Q: What does r2SCAN+rVV10 give for rock salt zirconium carbide (space group Fm-3m, #225)?
A: The formation enthalpy is -1.03 eV atom⁻¹.
When it is measured, the formation enthalpy is -44.4 kcal/mol (298 K).

Q: What does rev-vdW-DF2 give for rock salt hafnium carbide (space group Fm-3m, #225)?
A: The formation enthalpy is -1.02 eV atom⁻¹.
When it is measured, the formation enthalpy is -225.9 kJ/mol (cubic, 298 K).